With DFT (r2SCAN), we obtain for the $\mathrm{S_{Si}}$ defect in 4H-SiC (4H polytype, charge -1, Cs symmetry, atom: the defect's S, with 3 C as neighbours) a largest eigenvalue of the on-site force-constant matrix (all other atoms held fixed) of 15.9 eV/Å², a middle eigenvalue of the on-site force-constant matrix with all other atoms held fixed of 14.5 eV/Å² and a self-force constant along the softest principal axis with the rest of the lattice frozen of 11.6 eV/Å².
Calculations on the ($\mathrm{F_{O}}$ + $\mathrm{Ti_{Hf}}$) complex in HfSiO$_4$ (I4$_1$/amd, tetragonal) (charge 0, Cs symmetry, atom: the defect's F, with 1 Si and 1 Hf as neighbours) with DFT (r2SCAN) yield a largest eigenvalue of the on-site force-constant matrix (all other atoms held fixed) of 28.1 eV/Å², a middle eigenvalue of the on-site force-constant matrix with all other atoms held fixed of 6.27 eV/Å² and a self-force constant along the softest principal axis with the rest of the lattice frozen of 3.25 eV/Å².
Calculations on the $\mathrm{H_{i}}$ defect in hexagonal La$_2$O$_3$ (charge -1, D3d symmetry, atom: the defect's H, with 6 O and 6 La as neighbours) with DFT (r2SCAN) yield a largest eigenvalue of the on-site force-constant matrix (all other atoms held fixed) of 3.48 eV/Å², a middle eigenvalue of the on-site force-constant matrix with all other atoms held fixed of 3.43 eV/Å², a self-force constant along the softest principal axis with the rest of the lattice frozen of 1.75 eV/Å² and a harmonic zero-point energy difference (H minus D) of 47 meV.
Calculations on F on O's site next to N on O's site in rutile GeO2 (P42/mnm) (charge 0, C2v symmetry, atom: the defect's N, with 3 Ge as neighbours) with DFT (r2SCAN) yield a largest eigenvalue of the on-site force-constant matrix (all other atoms held fixed) of 38.4 eV/Å², a middle eigenvalue of the on-site force-constant matrix with all other atoms held fixed of 37.1 eV/Å² and a self-force constant along the softest principal axis with the rest of the lattice frozen of 7.50 eV/Å².